bare Cu(111) versus hydroxylated monoclinic ZrO2(-111), with 4.5 bridging OH per nm², initial uptake of tetrakis(ethylmethylamido)hafnium with no inhibitor, precursor at 10 Pa | transition-state theory on rev-vdW-DF2//r2SCAN+rVV10 (no better than guessing on published processes) (remark: this method missed its lab check on sticking probabilities; first steps on ideal surfaces, not a film's selectivity; this approach missed its lab check on selectivity; uptake on Cu(111) may be too high; uptake on ZrO2 may be too high) | log10 of the uptake rate ratio of Cu(111) to ZrO2 at 150 °C 0.0 | log10 of the uptake rate ratio of Cu(111) to ZrO2 at 250 °C -0.4 | log10 of the uptake rate ratio of Cu(111) to ZrO2 at 350 °C -1.5